{"compound": "clean Si(111)-2×2 with adatoms", "system": "band of the antisymmetric C-H stretch of CH3 bonded to Si (2 modes per cell) at the reacting site after the step SiH3CH3(g) → SiH2CH3* + H* (at an adatom and the nearest rest atom (bare Si and bare Si)), simulation cell of 1.5 nm²", "method": "DFT (PBEsol)", "remark": "not checked against measurements; the product may have lower forms", "surface-normal component of the infrared intensity per cell [km/mol]": 0.2}